We ran PBEsol on Sc3YAl2N6 (Cm) and found that its orientationally averaged effective hole mass (harmonic average) is 0.646 mₑ.

When ordered Sr0.5Ca0.5HfO3 (Amm2) is calculated with rev-vdW-DF2, the orientationally averaged effective hole mass (harmonic average) is 0.928 mₑ.

We ran r2SCAN on CdIn2Se4 (P-42m) (remark: doubtful) and found that its orientationally averaged effective hole mass (harmonic average) is 0.418 mₑ.

We ran PBEsol on ordered Cd0.6Zn0.4Se (R3m) (+1.5% biaxial strain in the (11-20) plane) and found that its orientationally averaged effective hole mass (harmonic average) is 0.161 mₑ, its strain-induced change in total energy is 3.032 meV/atom and its mean in-plane stress (negative in compression) is 1.377 GPa.

When ordered Mg0.5Zn0.5O (Pm) (+1% biaxial strain in the (010) plane) is calculated with PBE, the orientationally averaged effective hole mass (harmonic average) is 0.910 mₑ, the strain-induced change in total energy is 1.312 meV/atom and the mean in-plane stress (negative in compression) is 1.688 GPa.

When rock-salt silver chloride (Fm-3m) (+2.4% biaxial strain in the (111) plane) is calculated with PBEsol (remark: doubtful), the orientationally averaged effective hole mass (harmonic average) is 0.612 mₑ.

We ran r²SCAN+rVV10 on HfZrSnO6 (P3m1) (at 15 GPa) and found that its orientationally averaged effective hole mass (harmonic average) is 0.956 mₑ.

We ran PBE on octalithium plumbate (Li8PbO6) (R-3) (+1.6% uniaxial strain along [0001]) (remark: doubtful) and found that its orientationally averaged effective hole mass (harmonic average) is 1.563 mₑ.